Simulation summary

Calculations on the gas-phase reaction Ru(CO)4(NCMe) → Ru(CO)4 + MeCN (NCMe: acetonitrile) with a collision-limit estimate on ωB97M(2)//PBE0-D3(BJ) (remark: not checked against measurements) yield a log10 of an upper bound on the high-pressure rate constant in s⁻¹ at 200 °C of 8.2, a log10 of an upper bound on the high-pressure rate constant in s⁻¹ at 300 °C of 9.9 and a log10 of an upper bound on the high-pressure rate constant in s⁻¹ at 400 °C of 11.1.